DFT results

| Crystal | Space group | Method | Volume-specific absorption cross-section σ_abs/V of a small sphere in H₂O (400–700 nm) [μm²/μm³] | Volume-specific absorption cross-section σ_abs/V of a small sphere in H₂O (700–1350 nm) [μm²/μm³] |
|---|---|---|---|---|
| Ga3LaPt4Sr2 | P-4m2, #115 | r²SCAN | 22 | 7.7 |
| Co2InMn | P4/mmm, #123 | r²SCAN | 11 | 5.9 |
| C14 Al2Hf | - | r²SCAN | 10 | 3.9 |
| RhSc2Zr | P4/mmm, #123 | r²SCAN | 19 | 6.2 |
| BaPd2In | Pmmn | r²SCAN | 29 | 4.7 |
| Cu4MgY | F-43m, #216 | r²SCAN | 22 | 3.6 |
| Sr2ScPt7P3 | I-4m2 | r²SCAN | 17 | 4.1 |
| BaGe2Ir | Cmcm, #63 | r²SCAN | 19 | 8.4 |
| Sb2ScY3 | Immm, #71 | r2SCAN+rVV10 | 14 | 8.9 |
| Sr2Pd6Ge | C2/m | r²SCAN | 21 | 5.7 |
| Al3La2Pt | P6_3/mmc, #194 | r²SCAN | 14 | 5.0 |
| RbCuScSe3 | P21/m | r2SCAN+rVV10 | 9.1 | 13 |
| Rh2YZn | Fm-3m, #225 | r²SCAN | 18 | 5.0 |
| InNiSc2 | P4/mmm, #123 | r²SCAN | 14 | 9.3 |
| BPd3Sr | I4mm, #107 | r²SCAN | 16 | 5.3 |
| IrNb4S8 | P63/mmc | r²SCAN | 9.2 | 4.9 |
| La2Pd6Si | R-3m | r²SCAN | 15 | 7.0 |
| BMgNi4 | P6/mmm, #191 | r²SCAN | 19 | 5.1 |
| Sc3ZrPd4 | R-3m | r²SCAN | 28 | 6.7 |
| LaPt8Sr3 | R3m, #160 | r²SCAN | 18 | 4.8 |
| CuGa3Zr2 | Cm, #8 | r²SCAN | 12 | 5.4 |
| HfSc3 | Imm2, #44 | r²SCAN | 15 | 5.7 |
| Hf4NbZn3 | P4/mmm, #123 | r²SCAN | 13 | 5.4 |
| NiPtGa | P63/mmc | r²SCAN | 19 | 4.6 |
| BTe4Zr4 | C2/m, #12 | r²SCAN | 11 | 5.0 |
| Hf2IrNi | P2_1/m, #11 | r²SCAN | 15 | 4.8 |
| PtCuAg | P3m1 | r²SCAN | 21 | 3.5 |
| Ru2YZr | P4/mmm, #123 | r²SCAN | 13 | 6.5 |
| Ga3Nb2Pd | P6_3/mmc, #194 | r²SCAN | 13 | 4.5 |
| CaGa2PdRh | I-4m2, #119 | r²SCAN | 23 | 5.9 |
| Au3Ca2Si4Zn | P-4m2, #115 | r²SCAN | 15 | 8.8 |
| In5Th3 | Cmcm, #63 | r²SCAN | 15 | 4.3 |